Calculated properties

CdCN2 [R-3m]; TASK; calculated bandgap energy: 3.48 eV
NaCdPSe4 [I-4], on the lattice of NaCdPS4; r²SCAN; calculated bandgap energy: 2.13 eV
Li2SnGeSe2S2 [Fmm2]; AM05; calculated min. direct gap: 1.453 eV
MnRh2 [C2/m]; BEEF-vdW (remark: not the ground state; doubtful: it includes the strain energy of another functional's geometry); enthalpy of formation: -0.12 eV/atom
CsNO2 (cesium nitrite) [Cm]; PBEsol+D3(BJ) (remark: doubtful); average electron effective mass: 6.59 m0
MgLuCu3Ag [R3m]; optB86b-vdW; calculated bandgap energy: 0.00 eV
HfCu4Zn [F-43m]; MS-B86bl; density of states within about 0.2 eV of the Fermi energy: 0.184 states/eV per atom
TiW2N3 [R32]; LDA; calculated bandgap energy: 0.00 eV